Simulation summary

- GaMnMoC (#186), neutral molybdenum monovacancy, 32-atom supercell, referenced to the pure elements: r2SCAN+rVV10 defect formation energy 1.87 eV
- Pb5Sn2Se6Te (P1), neutral Se vacancy (site 6 of 6), 28-atom cell, from the pure elements: GGA-PBEsol defect formation energy 2.20 eV
- L12 AlPt<sub>3</sub>, (311) facet, 5.8 Å slab: HISS calculated electronic band gap 0.00 eV
- GaAlSrS<sub>4</sub> (#23): DFT-LDA conduction-band effective mass 0.41 m_e